{"formula": "rhombohedral Bi2Te2S(0001)/ferroelectric orthorhombic HfO2(100) stack", "xc": "r2SCAN+rVV10", "work of separation [J/m²]": 0.339, "shortest distance across [Å]": 3.20, "interface dipole [eV]": -0.450}
{"formula": "cubic Rb2S(111)/rhombohedral Bi2Se3(0001) stack", "xc": "r2SCAN+rVV10", "work of separation [J/m²]": 0.237, "shortest distance across [Å]": 3.35, "interface dipole [eV]": -1.69}